Computed values

Crystal, Case, Method, Remark, Result
a free-standing (010) film of 6 cation layers cut from monoclinic (P21/c) Hf0.5Zr0.5O2, "Hf and Zr in alternate planes, 1×2 cell, bare", r²SCAN on r²SCAN+rVV10 geometries, not checked against measurements, surface energy σ (mean of both faces) 1.5 J m⁻²; energy with respect to the bulk monoclinic (P21/c) phase 404.6 meV per cation; magnitude of the vacuum-level step across the film 0.02 eV
"free-standing HfO₂ slab (parent phase: tetragonal P42/nmc, orientation: (112), cation layers: 8)", "3.6 × 3.6 × 5.2 Å cell setting, -1.5% equibiaxial strain, adsorbate-free", PBEsol on r²SCAN+rVV10 geometries, not checked against measurements; it may have no barrier to the lower form; only metastable, "surface energy σ (mean of both faces, relative to the equally strained crystal) 1.6 J m⁻²; energy relative to the unstrained bulk monoclinic (P21/c) phase 599.5 meV per cation; magnitude of the vacuum-level step across the film 0.00 eV"